First-principles data

With optB88-vdW//r2SCAN+rVV10, we obtain for the reaction [C6H6N]* + AlHMe2 → Me* + [C6H6N]AlHMe* (AlHMe2 = hydridodimethylaluminium) at a full inhibitor layer of aniline (bound by aniline → C6H6N* + ½ H2; 4.5 per nm²), less one molecule per cell, on pristine TiN(100) (1.78 nm² periodic slab model) (remark: not checked against measurements; in the adsorbed product the ligand only bridges to the surface) a reaction energy (from the separated reactants to the adsorbed products) of -1.22 eV.
With optB88-vdW//r2SCAN+rVV10, we obtain for the reaction O-[C5H10F3Si]* + Ru(EtCp)2 → O-Ru(EtCp)* + [C5H10F3Si]EtCp (Ru(EtCp)2 = bis(ethylcyclopentadienyl)ruthenium) at a full inhibitor layer of (dimethylamino)dimethyl(3,3,3-trifluoropropyl)silane (bound by SiMe2(C2H4CF3)(NMe2) + H* → SiC5H10F3* + C2H7N; 2.1 per nm²), less one molecule per cell, on amorphous SiO2 with 4.1 OH per nm² (1.45 nm² cell) (remark: not checked against measurements; one patch of a glass that a learned potential made; the slab has a lower form) a reaction energy (from the separated reactants to the adsorbed products) of 1.58 eV.
Calculations on the reaction O-H* + GaCl3 → O-GaCl2* + HCl at a full inhibitor layer of (dimethylamino)trimethylsilane (bound by SiMe3(NMe2) + H* → SiC3H9* + C2H7N; 2.5 per nm²) on a-HfO2 with a surface OH coverage of 6.7 per nm² (1.19 nm² periodic slab model) with HSE06-D3(BJ)//r2SCAN+rVV10 (remark: not checked against measurements; one patch of a glass that a learned potential made) yield a reaction energy (from the separated reactants to the separated products) of -0.68 eV.
Calculations on the reaction Ru(dmbd)(CO)3 → Ru(dmbd)(CO)2* + CO (Ru(dmbd)(CO)3 = tricarbonyl(2,3-dimethylbutadiene)ruthenium) on β-Si3N4(0001) with 6.0 Si-H/nm² and 6.0 NH/nm² (1.50 nm² periodic slab model) with HSE06-D3(BJ)//r2SCAN+rVV10 (remark: not checked against measurements) yield a reaction energy (from the separated reactants to the adsorbed products) of 1.03 eV, a reaction energy (from the separated reactants to the separated products) of 1.21 eV and a desorption energy of the gaseous product of 0.17 eV.
Calculations on the reaction SiH3(NSi2H6) → SiH3* + NSi2H6* at a full inhibitor layer of butanethiol (bound by BuSH → C4H9S* + ½ H2; 6.1 per nm²), less one molecule per cell, on bare (111) face of copper (1.48 nm² periodic slab model) with r2SCAN+rVV10 (remark: not checked against measurements; includes a rearrangement of the surface; other bonds change too; the inhibitors move aside, over an unknown barrier) yield a reaction energy (from the separated reactants to the adsorbed products) of 0.88 eV.
With RPBE//r2SCAN+rVV10, we obtain for the reaction HfCp2Cl2 → Hf(C5H5)2Cl* + Cl* (HfCp2Cl2 = dichlorobis(cyclopentadienyl)hafnium) on bare cubic TaN(100), distorted (1.54 nm² cell) (remark: not checked against measurements; a structure isn't fully relaxed; its electronic state is in doubt; the ideal slab's distortion is peculiar to this cell) a reaction energy (from the separated reactants to the adsorbed products) of -0.19 eV.
With rev-vdW-DF2//r2SCAN+rVV10, we obtain for the reaction Hf(NMe2)4 → HfC6H18N3* + C2H6N* (Hf(NMe2)4 = tetrakis(dimethylamido)hafnium) at a full inhibitor layer of (dimethylamino)trimethylsilane (bound by SiMe3(NMe2) → SiC3H9* + C2H6N*; 1.1 per nm²) on O-precovered Mo(110) (θ = 0.5 ML, threefold hollows, 2×1 structure) (1.82 nm² periodic slab model) (remark: not checked against measurements; the inhibitors move aside, over an unknown barrier) a reaction energy (from the separated reactants to the adsorbed products) of -1.18 eV.
With r2SCAN+rVV10, we obtain for the reaction Si-H* + Mo(NtBu)2(NMe2)2 → Si-NMe2* + MoH(NtBu)2(NMe2) (Mo(NtBu)2(NMe2)2 = bis(tert-butylimido)bis(dimethylamido)molybdenum) on 2×1-reconstructed Si(100) with both atoms of each dimer terminated by one H apiece (2.36 nm² periodic slab model) (remark: not checked against measurements) a reaction energy (from the separated reactants to the adsorbed products) of -0.42 eV, a reaction energy (from the separated reactants to the separated products) of 0.07 eV and a desorption energy of the gaseous product of 0.49 eV.
With optB88-vdW//r2SCAN+rVV10, we obtain for the reaction MoOCl4 → MoOCl3* + Cl* on a-InGaZnO4 with a surface OH coverage of 6.9 per nm² (1.16 nm² periodic slab model) (remark: not checked against measurements; one patch of a glass that a learned potential made; other bonds change too; the slab has a lower form) a reaction energy (from the separated reactants to the adsorbed products) of -2.29 eV.
Calculations on the reaction MoO2(acac)2 → MoO(acac)2* + O* (MoO2(acac)2 = bis(acetylacetonato)dioxomolybdenum) at a full inhibitor layer of acetylacetone (enol) (bound by Hacac → C5H7O2* + ½ H2; 2.7 per nm²) on bare (110) face of tungsten (1.48 nm² periodic slab model) with optB88-vdW//r2SCAN+rVV10 (remark: not checked against measurements; other bonds change too; the inhibitors move aside, over an unknown barrier) yield a reaction energy (from the separated reactants to the adsorbed products) of -1.26 eV.
Calculations on the reaction RuO4 → RuO3* + O* at a full inhibitor layer of butyltrihydroxysilane (bound by Si(nBu)(OH)3 → SiC4H11O3* + ½ H2; 5.1 per nm²) on bare (0001) face of ruthenium (1.57 nm² periodic slab model) with optB88-vdW//r2SCAN+rVV10 (remark: not checked against measurements; other bonds change too) yield a reaction energy (from the separated reactants to the adsorbed products) of -3.55 eV.
With optB88-vdW//r2SCAN+rVV10, we obtain for the reaction Si-H* + GeCl4 → Si-GeCl3* + HCl on Si0.5Ge0.5(100)-(2×1), with one H on each dimer atom (1.22 nm² cell) (remark: not checked against measurements; one random arrangement of the alloy; other bonds change too) a reaction energy (from the separated reactants to the adsorbed products) of -0.62 eV, a reaction energy (from the separated reactants to the separated products) of -0.46 eV and a desorption energy of the gaseous product of 0.16 eV.
Calculations on the reaction RuCpEt(CO)2 → Ru(C5H5)Et(CO)* + CO (RuCpEt(CO)2 = dicarbonyl(cyclopentadienyl)(ethyl)ruthenium) on (0001) surface of wurtzite CoO bearing 5.7 bridging OH groups per square nanometre, representing cobalt native oxide (1.40 nm² periodic slab model) with HSE06-D3(BJ)//r2SCAN+rVV10 (remark: not checked against measurements; other bonds change too) yield a reaction energy (from the separated reactants to the separated products) of 0.89 eV and a desorption energy of the gaseous product of 0.09 eV.